Computed values

1. Mo–(cyclic C(CH2)CHCHCHCHCH) fragment on the Mo(110) surface: RPBE//rev-vdW-DF2 (remark: the same calculation in rev-vdW-DF2 missed its lab check) formation energy referenced to solid Mo and gas-phase CH4 and H2 8.09 eV
2. fluorine incorporated in place of oxygen in an amorphous oxide of In, Ga and Zn in the atomic ratio 1:1:2, originally fourfold-coordinated O site, 1.98 Å to Zn, 2.11 Å to In, 2.13 Å to Zn, 2.21 Å to In, Fermi level at the bottom of the conduction band, ½F2 and ½O2 as references: DFT-HSE06 (remark: a learned potential made the glass; not checked against measurements; one site in one model) energy required to form the defect in charge state +1 -0.68 eV, energy required to form the defect in charge state -1 1.45 eV
3. F interstitial in amorphous In-Ga-Zn-O (In:Ga:Zn = 1:1:4), fluoride when the charge is -1, with F bonds of 2.07 Å to Zn, 2.16 Å to In and 2.48 Å to a second Zn, Fermi level at the CB minimum, μ_F taken from ½F2: DFT-r2SCAN (remark: a learned potential made the glass; not checked against measurements; one site in one model) energy required to form the defect in charge state -1 -3.38 eV
4. N_O in a-InGaZnO4, site mean, EF set to the CBM, μ values = ½E(N2) and ½E(O2): DFT-HSE06 (remark: a learned potential made the glass; not checked against measurements, and a related check on crystals missed; a single hole may be bound too weakly) energy required to form the defect in charge state 0 4.71 eV
5. F on O's site in amorphous In-Ga-Zn oxide (In:Ga:Zn = 5:1:6), at an O site originally bonded to Zn at 2.02 Å, In at 2.14 Å, Zn at 2.24 Å, In at 2.36 Å, Fermi level at the conduction band minimum, against ½F2 and ½O2: DFT-HSE06 (remark: a learned potential made the glass; not checked against measurements; one site in one model; the ion has left its site, so it's more like an interstitial near a neutral vacancy) energy required to form the defect in charge state -1 0.03 eV
6. NH2NH adsorbed on the Ru(0001) surface with 1.9 preadsorbed Cp ligands per nm², A = 1.59 nm²: rev-vdW-DF2 (remark: this method missed its lab check on clean surfaces) formation energy ΔEf with respect to gaseous NH3 and H2 0.38 eV
7. Si-terminated HfSi(210) (lattice constants b < c < a) with adsorbed SiCl2I: rev-vdW-DF2 (remark: this method missed its lab check) formation energy referenced to gas-phase HCl, SiH4, HI and H2 -4.46 eV
8. Ta(N(CH3)2)2(NH) adsorbed on N-terminated ε-TaN(10-11): RPBE//rev-vdW-DF2 (remark: the same calculation in rev-vdW-DF2 missed its lab check) E_f (vs. Ta(s), CH4(g), NH3(g), H2(g)) 1.71 eV
9. an interstitial O2 molecule in amorphous In-Ga-Zn oxide (In:Ga:Zn = 1:2:1), at a site beside a void where it rests at charge 0 as a triplet O2 molecule, with O bonded to In at 2.59 Å, and O bonded to In at 2.45 Å, Fermi level at the conduction band minimum, against O2 gas: HISS (remark: a learned potential made the glass; not checked against measurements, and a related check on crystals missed; without dispersion; one site in one model; includes a lasting rearrangement of the glass) energy required to form the defect in charge state -1 -1.22 eV
10. an interstitial O2 molecule in amorphous In-Ga oxide (In:Ga = 1:2), at a site beside a void where it rests at charge 0 as a triplet O2 molecule, with O bonded to Ga at 2.26 Å, and O bonded to no metal, Fermi level at the conduction band minimum, against O2 gas: DFT-HSE06 (remark: a learned potential made the glass; not checked against measurements, and a related check on crystals missed; without dispersion; one site in one model) energy required to form the defect in charge state 0 1.85 eV, energy required to form the defect in charge state -1 0.59 eV, energy required to form the defect in charge state -2 0.15 eV
11. Ti(HN(CH3)2)(N(CH3)2)2Cp(NH) adsorbed on N/Ti-terminated TiN(100): rev-vdW-DF2 (remark: this method missed its lab check) E_f (vs. Ti(s), CH4(g), NH3(g), H2(g)) 6.89 eV
12. defect of charge +2 consisting of holes self-trapped as a peroxide in an amorphous oxide of indium, gallium and zinc in the atomic ratio 10:1:1, within a few Å of a VBM O site (initial bond lengths: O–Zn 1.99 Å, O–In 2.00 and 2.05 Å), EF = E_CBM, vs. defect-free film: HSE06 (relaxed in HSE06) (remark: a learned potential made the glass; not checked against measurements, and a related check on crystals missed; one site in one model; includes a lasting rearrangement of the glass) energy required to form the defect in charge state +2 2.57 eV
13. nitrogen incorporated in place of oxygen in an amorphous oxide of In, Ga and Zn in the atomic ratio 3:2:1, O site, original bond lengths 2.00 Å (Ga) and 2.15, 2.17, 2.23 Å (In), Fermi energy at the CBM, relative to ½N2 and ½O2: DD-PBE0 (remark: a learned potential made the glass; not checked against measurements, and a related check on crystals missed; a single hole may be bound too weakly; one site in one model) energy required to form the defect in charge state 0 5.10 eV
14. CH3CC adsorbate on the Si termination of hexagonal MoSi2(10-11): r2SCAN+rVV10//rev-vdW-DF2 (remark: the same calculation in rev-vdW-DF2 missed its lab check) formation energy ΔEf with respect to gaseous CH4 and H2 3.19 eV
15. acac adsorbed on Si-terminated CoSi2(111), acac: acetylacetonate: r2SCAN+rVV10//rev-vdW-DF2 (remark: the same calculation in rev-vdW-DF2 missed its lab check) ΔEf (vs. CH4(g), H2O(g), H2(g)) 4.81 eV
16. Ni(CH3NC(CH3)NCH2)(Me-amd) adsorbed on Ni/Si-terminated NiSi(111), Me-amd: N,N'-dimethylacetamidinate: optB88-vdW//rev-vdW-DF2 (remark: the same calculation in rev-vdW-DF2 missed its lab check) E_f (vs. Ni(s), CH4(g), NH3(g), H2(g)) 4.86 eV
17. Al(CH3)Cl on Al/Co-terminated CoAl(110): RPBE//rev-vdW-DF2 (remark: the same calculation in rev-vdW-DF2 missed its lab check) E_f (vs. Al(s), CH4(g), HCl(g), H2(g)) -1.46 eV
18. H_i near the SiO2/Si(001) interface in model 3, 8.3 Å into the Si from interface 1, bonded to 2 Si at charge +1, bonded to 1 Si at charge -1, Fermi level at the VBM of Si, against H2 molecules: HISS (remark: one site in one model; not checked against measurements) formation energy of the +1 charge state 0.71 eV, formation energy of the 0 charge state 1.84 eV, formation energy of the -1 charge state 2.79 eV
19. SiH2Cl/Rh(111): RPBE//rev-vdW-DF2 (remark: the same calculation in rev-vdW-DF2 missed its lab check; some starts fell apart, so it may be short-lived) ΔEf (vs. SiH4(g), HCl(g), H2(g)) -1.39 eV
20. an N vacancy near the interface of SiO2 on Si3N4, 3.1 Å into the amorphous Si3N4 from interface 1, at a site bonded to 3 Si, Fermi level at the VBM of amorphous Si3N4, against N2 molecules: HISS (remark: one site in one model; not checked against measurements) formation energy of the +3 charge state 0.12 eV, formation energy of the +2 charge state 1.09 eV, formation energy of the +1 charge state 1.84 eV, formation energy of the 0 charge state 4.24 eV, formation energy of the -1 charge state 7.59 eV
21. H adatom on the Ir(111) surface with an initial NH areal density of 3.9 nm⁻², A = 1.03 nm²: rev-vdW-DF2 (remark: this method missed its lab check on clean surfaces; the layer has a lower arrangement that the search missed; the search may have missed a lower arrangement of the layer) energy of formation from H2(g) -0.42 eV, E_ads − E_ads(clean surface), positive if weaker 0.08 eV
22. N on O's site in amorphous Ga-Zn oxide (Ga:Zn = 5:1), at an O site originally bonded to Ga at 1.82 Å, Ga at 1.84 Å, Ga at 1.95 Å, Fermi level at the conduction band minimum, against ½N2 and ½O2: HSE06 (relaxed in HSE06) (remark: a learned potential made the glass; not checked against measurements, and a related check on crystals missed; one site in one model; may include the glass's own relaxation) energy required to form the defect in charge state 0 4.56 eV, energy required to form the defect in charge state -1 3.34 eV
23. SiH2OCH(CH3)2(ads) on Si-terminated TiSi2(111), C54 phase: rev-vdW-DF2 (remark: this method missed its lab check) formation energy referenced to gas-phase CH4, H2O, SiH4 and H2 0.47 eV
24. CHCHC(CHC)CHCH/Ni(111): rev-vdW-DF2 (remark: this method missed its lab check) formation energy ΔEf with respect to gaseous CH4 and H2 7.54 eV